Simulation summary

Rb2AgVS4 in Fddd by HSE06+D3 => heat of formation -1.05 eV atom⁻¹
ErVO4 in I41/amd by MS2 => unit cell dimension a 7.052 Å, c-axis lattice parameter 6.218 Å [measured: a = 7.103, c = 6.305 Å (zircon)]